Computed values

kesterite Ag2ZnGeS4; r²SCAN; donor level depth E_C − E_D (hydrogenic model) 31.7 meV; effective Bohr radius of a hydrogenic donor 24.6 Å; static dielectric constant for point-charge screening 9.2
MgCd2Se3 (space group #44); r²SCAN+rVV10; donor level depth E_C − E_D (hydrogenic model) 29.7 meV; effective Bohr radius of a hydrogenic donor 28.4 Å; static dielectric constant for point-charge screening 8.5
CdSiP2 (space group I-42d); r²SCAN; donor level depth E_C − E_D (hydrogenic model) 35.2 meV; effective Bohr radius of a hydrogenic donor 16.8 Å; static dielectric constant for point-charge screening 12.1
chalcopyrite magnesium silicon diphosphide; r²SCAN; donor level depth E_C − E_D (hydrogenic model) 49.4 meV; effective Bohr radius of a hydrogenic donor 14.4 Å; static dielectric constant for point-charge screening 10.1
Cs3InO3 (space group C2/m); r²SCAN; donor level depth E_C − E_D (hydrogenic model) 60.4 meV; effective Bohr radius of a hydrogenic donor 9.9 Å; static dielectric constant for point-charge screening 13.2
bixbyite In2O3 (space group Ia-3); r²SCAN; donor level depth E_C − E_D (hydrogenic model) 28.8 meV; effective Bohr radius of a hydrogenic donor 23.6 Å; static dielectric constant for point-charge screening 10.5
ordered ZnTe0.5Se0.5 (space group #160); r²SCAN; donor level depth E_C − E_D (hydrogenic model) 17.1 meV; effective Bohr radius of a hydrogenic donor 40.8 Å; static dielectric constant for point-charge screening 10.3
SrCa5O6 (space group P-3m1); r²SCAN; donor level depth E_C − E_D (hydrogenic model) 68.1 meV; effective Bohr radius of a hydrogenic donor 7.2 Å; static dielectric constant for point-charge screening 14.6
Ag2ZnSiS4 (space group Pc); r²SCAN; donor level depth E_C − E_D (hydrogenic model) 45.9 meV; effective Bohr radius of a hydrogenic donor 18.4 Å; static dielectric constant for point-charge screening 8.5
Zn3In2Te6 (space group #146); r²SCAN+rVV10; donor level depth E_C − E_D (hydrogenic model) 16.1 meV; effective Bohr radius of a hydrogenic donor 39.2 Å; static dielectric constant for point-charge screening 11.4
LiBO2 (space group I-42d); r²SCAN; donor level depth E_C − E_D (hydrogenic model) 176.24 meV; effective Bohr radius of a hydrogenic donor 5.5 Å; static dielectric constant for point-charge screening 7.5
SiS (silicon(II) sulfide) (space group #36); r²SCAN+rVV10; donor level depth E_C − E_D (hydrogenic model) 96.7 meV; effective Bohr radius of a hydrogenic donor 8.4 Å; static dielectric constant for point-charge screening 9.0
wurtz-stannite Ag2CdSiS4; r²SCAN; donor level depth E_C − E_D (hydrogenic model) 43.1 meV; effective Bohr radius of a hydrogenic donor 19.1 Å; static dielectric constant for point-charge screening 8.8
Mg2CdZn2Se5 (space group #119); r²SCAN+rVV10; donor level depth E_C − E_D (hydrogenic model) 34.5 meV; effective Bohr radius of a hydrogenic donor 25.0 Å; static dielectric constant for point-charge screening 8.3
ordered Cd0.25Zn0.75Se (space group #215); r²SCAN; donor level depth E_C − E_D (hydrogenic model) 18.0 meV; effective Bohr radius of a hydrogenic donor 40.9 Å; static dielectric constant for point-charge screening 9.7
LN-type zinc tin trioxide; r²SCAN; donor level depth E_C − E_D (hydrogenic model) 15.9 meV; effective Bohr radius of a hydrogenic donor 29.7 Å; static dielectric constant for point-charge screening 15.2